DFT results

- potassium chromium selenide K3CrSe3 [P6_3/mcm]: PBE theoretical density 3.02 g cm⁻³, decomposition energy (negative if stable) 75 meV per atom, cohesive energy Ec 2.96 eV/atom